DFT results

Q: What does PBEsol give for wurtzite GaN with Y on 16.7% of the cation sites ((0001) film at +1% biaxial strain, one quasi-random Ga40Y8N48 cell) (remark: not checked against measurements)?
A: The static dielectric tensor component ε_11 = ε_22 at constant strain (3 ∥ c) is 11.49 and the ε_zz (static, z ∥ c) at constant strain is 13.74.

Q: What does r2SCAN-D4//PBE0-D3(BJ) give for the gas-phase reaction TiI3 → TiI2 + I (remark: not checked against measurements)?
A: The Δ_rH(298 K) is 298.9 kJ mol⁻¹.

Q: What does transition-state theory on optB88-vdW//r2SCAN+rVV10 give for the reaction [C4H9S]* + Hf(OtBu)4 → OtBu* + [C4H9S]Hf(OtBu)3 (Hf(OtBu)4 = tetrakis(tert-butoxo)hafnium) at a full inhibitor layer of butanethiol (bound by BuSH → C4H9S* + ½ H2; 5.7 per nm²) on bare Ru(0001) surface (1.57 nm² cell, gas at 10 Pa) (remark: not checked against measurements; a surface atom is drawn up, over an unknown barrier; an inhibitor lifts off the surface, over an unknown barrier; from a constrained structure, not a true saddle; the final products' energy is unknown; with estimated vibrations)?
A: The log10 of the site-normalised net rate (s⁻¹) at 150 °C, parallel reactions not considered is -85.8, the log10 of the site-normalised net rate (s⁻¹) at 250 °C, parallel reactions not considered is -70.4 and the log10 of the site-normalised net rate (s⁻¹) at 350 °C, parallel reactions not considered is -60.0.

Task: estimate the HSE06 result for Al0.67Sc0.33N (wurtzite), In content 12.5% of cation sites (stress-free, one quasi-random Al26Sc16In6N48 cell).
Answer: static dielectric tensor component ε_11 = ε_22 at constant strain (3 ∥ c) 9.59 and ε_zz (static, z ∥ c) at constant strain 12.95

Task: estimate the transition-state theory on HSE06-D3(BJ)//r2SCAN+rVV10 result for the reaction O-H* + Ta(NMe2)5 → O-Ta(NMe2)4* + HNMe2 (Ta(NMe2)5 = pentakis(dimethylamido)tantalum) at a full inhibitor layer of (dimethylamino)trimethylsilane (bound by SiMe3(NMe2) + H* → SiC3H9* + C2H7N; 2.8 per nm²), less one molecule per cell, on amorphous SiO2 with 4.1 OH per nm² (1.45 nm² cell, gas at 10 Pa) (remark: not checked against measurements; one patch of a glass that a learned potential made; the slab has a lower form; with estimated vibrations).
Answer: Arrhenius activation energy of the reaction from the adsorbed state at 250 °C 0.78 eV, log10 of the forward rate constant from the adsorbed state (s⁻¹) at 250 °C 3.8, log k_b (base 10, backward reaction, s⁻¹) at 250 °C 7.2 and log10 of the reaction probability per impingement at T = 250 °C -9.3

Task: estimate the HSE06 on r2SCAN geometries result for a Zn atom (bonded to 5 O; 3.36 Å from the defect) at interstitial H (charge -1; as a hydroxyl; nearest metals Zn at 2.5 Å, In at 2.7 Å, In at 2.7 Å, Zn at 3.1 Å and In at 3.3 Å) in amorphous InGaZnO4 of low density (5.24 g/cm³) (remark: such values missed their lab check; a learned potential made the glass; it may ionize in a larger cell; metals trap two of the electrons, and in HSE06 such forms are almost never as stable as charge +1; includes a lasting rearrangement of the glass).
Answer: zinc-67 quadrupolar coupling C_Q -15.8 MHz

Q: What does r2SCAN give for V on Al's site at the antiphase boundary on (110) in RhAl (Pm-3m) (with a shift of 1/2[1-11], after sliding sideways from the ideal structure) (remark: not checked against measurements; the guest's magnetic state differs between sites)?
A: The E_seg at the site nearest the fault plane, negative for binding is -0.326 eV.

Q: What does LDA give for a 4-layer stack of WS2 in AbA BcB AbA BcB stacking (sites lettered from the bottom, anions in capitals, in an applied vertical field D/ε0, positive upward, atoms held fixed) (remark: not checked against measurements)?
A: The electronic contribution to the vertical polarizability per unit area over ε_0 (field derivative of the potential step) is 20.67 Å.

Task: estimate the r2SCAN result for a Ga atom (neighbours O at 1.82, 1.89, 1.90, 2.04 and 2.16 Å; nearest metal Ga at 3.03 Å; 2.69 Å from the defect) at interstitial H (charge +1; as a hydroxyl; nearest metals Ga at 2.4 Å, Ga at 2.5 Å, Ga at 2.7 Å, Ga at 3.1 Å and Ga at 3.3 Å) in Ga2O3 in the amorphous state (remark: not checked against measurements; a learned potential made the glass; includes a lasting rearrangement of the glass; without the cell's charged background, about 0.2 eV higher per unit of positive charge; with the core hole its sign may differ).
Answer: initial-state Ga 1s core-level binding energy shift relative to the Ga average in the defect-free film -0.11 eV and initial-state chemical shift of the Ga 1s XPS binding energy from the same atom's defect-free value -0.37 eV

Q: What does PBEsol + transition-state theory with r2SCAN vibrations give for the Cu vacancy on Al-terminated C2/m CuAl(11-1) (top atoms shifted to the lowest form found in the cut's own cell, cell with β = 125°) (remark: the same calculation in r2SCAN missed its lab check on pure metals' adatoms; its lowest form is Al vacancy plus Al on Cu's site; a lower path may exist; this form of the face wouldn't be stable in equilibrium)?
A: The log10 of the defect diffusion coefficient along [1-10] in cm²/s at 300 °C is -13.2.

Q: What does r2SCAN give for a cerium atom occupying a silicon lattice site in beta-trisilicon tetranitride (P63/m, No. 176)?
A: The nearest-neighbor Ce-N distance (charge state -2) is 2.19 Å and the Δr(Ce) from the lattice site, q = -2 is 0.29 Å.

Task: estimate the r2SCAN-D4//ωB97X-D3(BJ) result for electron-impact ion-pair formation from gas-phase BCl3 giving BCl2⁺ and Cl⁻ (remark: not checked against measurements).
Answer: thermochemical threshold at 0 K 8.85 eV

Q: What does DD-r2SCAN give for a complex of a zirconium atom occupying a hafnium lattice site and an oxygen vacancy in monoclinic hafnium dioxide (P21/c, No. 14) (on the O site with 3 Hf neighbours at a mean 2.08 Å, net spin 0 μB at charge +2 and 1 μB at charge +1) (remark: the host also self-traps holes; such values missed their lab check)?
A: The photoluminescence linewidth at 0 K for recombination of a valence-band hole with the defect in charge state +1 is 0.53 eV.

Q: What does rev-vdW-DF2 give for CH2CH_ads on cobalt (0001)?
A: The smallest bond length between C of the adsorbate and Co of the surface is 1.92 Å, the smallest bond length between H of the adsorbate and Co of the surface is 1.80 Å, the largest C-H bond length inside the adsorbate is 1.16 Å and the adsorbate C–C bond length is 1.42 Å.

Q: What does B2GP-PLYP-D3(BJ)//ωB97X-D3(BJ) give for the gas-phase dissociative electron attachment e⁻ + Ru(allyl)Br(CO) → Ru(allyl)(CO)⁻ + Br (remark: not checked against measurements; a ground state's spin is unsure)?
A: The thermochemical threshold at 0 K is 2.22 eV.

Q: What does HSE06 give for an oxygen interstitial in hexagonal lanthanum(III) oxide (charge +1, spin 1/2, about Ci symmetry, nucleus: La with 7 O at 2.29 to 2.73 Å, 2.58 Å from the atom with the most spin, mean of 2 alike) (remark: this charge is never the stable one; the isotropic part lacks core polarization)?
A: The A_iso(¹³⁹La) is -6.89 MHz and the ¹³⁹La dipolar hyperfine term A_dip (A∥ = A_iso + 2A_dip) is 1.82 MHz.